Crystal & System & Functional & Remark & Result \\
\hline
bare α-Al2O3(0001) & etch step *OH + *OH → *O + H2O(g) (H2O forming from OH and a neighbouring OH; once the site has reacted with 2 HF), 1.37 nm² cell & r2SCAN+rVV10 & the initial surface may have a lower form & zero-point correction to the activation barrier -0.05 eV; zero-point correction to the reaction energy (to the separated products) -0.16 eV \\
bare Si(001)-2×1 in a supercell containing four dimers & reaction AsH3(g) → AsH2* + H* (dissociative adsorption) at the two atoms of one dimer (bare Si and bare Si), slab model with a 1.18 nm² lateral cell & r2SCAN+rVV10 & - & zero-point correction to the activation barrier (from the adsorbed state) -0.08 eV; zero-point correction to the transition-state energy (relative to the separated reactants) -0.01 eV; zero-point correction to the adsorption energy before reaction 0.07 eV; zero-point correction to the reaction energy (from the separated reactants to the product) 0.07 eV \\
a-SiO2 with 4.1 OH/nm² & reaction O-H* + O-WCl4* → (O)2WCl3* + HCl (later ligand exchange; following O-H* + WCl5 → O-WCl4* + HCl; the grafted W is bonded to one O and one OH of the surface), slab model with a 1.45 nm² lateral cell & r2SCAN+rVV10 & one patch of a glass that a learned potential made & zero-point correction to the activation barrier -0.14 eV; zero-point correction to the reaction energy (to the separated products) -0.17 eV \\
NH2/NH-terminated a-Si3N4 (4.3 NH2 nm⁻², 4.3 NH nm⁻²) & etch step (*N)3SiF + HF(g) → (*N)2SiF2 + *NH (HF breaking the Si-N back bond), Si site with initial bond lengths Si-F 1.61 Å and Si-N 1.74, 1.74, 1.75 Å, breaking the 1.75 Å bond, 1.16 nm² cell & r2SCAN+rVV10 & one patch of a glass that a learned potential made; one site of one small amorphous model; the surface is metastable, as it has a lower form & zero-point correction to the activation barrier (from the adsorbed state) -0.04 eV; zero-point correction to the transition-state energy (relative to the separated reactants) 0.03 eV; zero-point correction to the adsorption energy before reaction 0.07 eV \\
H-covered Ge(111) with one adatom bound to each topmost Ge & etch step (*Ge)3GeF + HCl(g) → (*Ge)2GeClF + *GeH (HCl breaking the Ge-Ge back bond), simulation box with 1.25 nm² in-plane area & r2SCAN+rVV10 & - & zero-point correction to the activation barrier (from the adsorbed state) -0.11 eV; zero-point correction to the transition-state energy (relative to the separated reactants) -0.06 eV; zero-point correction to the adsorption energy before reaction 0.05 eV; zero-point correction to the reaction energy (from the separated reactants to the product) 0.05 eV \\
otherwise H-passivated Si(110) surface & reaction BH3(g) → BH2* + H* (dissociative adsorption; BH2 goes to the Ge atom and H to the Si atom) at two bonded surface atoms (bare Si and bare Ge), slab model with a 1.25 nm² lateral cell & r2SCAN+rVV10 & - & zero-point correction to the activation barrier (from the adsorbed state) -0.05 eV; zero-point correction to the transition-state energy (relative to the separated reactants) 0.07 eV; zero-point correction to the adsorption energy before reaction 0.12 eV; zero-point correction to the reaction energy (from the separated reactants to the product) 0.07 eV \\
Co(0001) with 7.1 Cl per nm² on its terrace & etch step *CoCl2 + *Cl → CoCl3(g) (the Co is an adatom, and takes Cl from the terrace), 0.84 nm² cell & r2SCAN+rVV10 & - & zero-point correction to the activation barrier (from the start of the path) -0.01 eV \\
monolayer h-BN & etch step ClF3(g) → ClF2 (near the surface, with no covalent bond to it) + F (on 1 B), where the ClF2 is held as an anion (ClF3 breaking its Cl-F bond), 1.35 nm² cell & r2SCAN+rVV10 & - & zero-point correction to the activation barrier (from the adsorbed state) -0.06 eV; zero-point correction to the transition-state energy (relative to the separated reactants) -0.05 eV; zero-point correction to the adsorption energy before reaction 0.01 eV; zero-point correction to the reaction energy (from the separated reactants to the product) -0.07 eV \\
unpassivated clean GaN(10-10) surface & reaction N2H4(g) → N2H3* + H* (dissociative adsorption; N2H3 goes to the Ga atom and H to the N atom) at two bonded surface atoms (bare Ga and bare N), slab model with a 1.32 nm² lateral cell & r2SCAN+rVV10 & - & zero-point correction to the activation barrier (from the adsorbed state) -0.12 eV; zero-point correction to the transition-state energy (relative to the separated reactants) -0.03 eV; zero-point correction to the adsorption energy before reaction 0.09 eV; zero-point correction to the reaction energy (from the separated reactants to the product) 0.09 eV \\
otherwise hydrogen-covered silicon (001)-(2×1) surface & reaction Cl* + H* → HCl(g) (recombinative desorption) at neighbouring atoms of two dimers in one row (Si-Cl and C-H), slab model with a 2.36 nm² lateral cell & r2SCAN+rVV10 & other bonds change too; the saddle may be that of another motion; the surface rearranged as it relaxed & zero-point correction to the activation barrier -0.15 eV \\
hydroxylated m-HfO2(-111) with 2.3 terminal and 2.3 bridging OH groups per nm² & reaction O-H* + Si(nPr)Cl3 → O-Si(nPr)Cl2* + HCl (first ligand exchange), slab model with a 1.31 nm² lateral cell & r2SCAN+rVV10 & - & zero-point correction to the activation barrier (from the start of the path) 0.01 eV; zero-point correction to the transition-state energy (relative to the separated reactants) 0.00 eV; zero-point correction to the reaction energy (from the separated reactants to the separated products) -0.13 eV \\
hydroxylated β-Ga2O3(010), with 5.8 terminal OH and 5.8 bridging OH per nm² & reaction O-H* + InEt3 → O-InEt2* + C2H6 (first ligand exchange), 1.37 nm² cell & r2SCAN+rVV10 & - & zero-point correction to the activation barrier (from the adsorbed state) -0.11 eV; zero-point correction to the transition-state energy (relative to the separated reactants) -0.10 eV; zero-point correction to the adsorption energy before reaction 0.01 eV; zero-point correction to the reaction energy (from the separated reactants to the separated products) -0.01 eV \\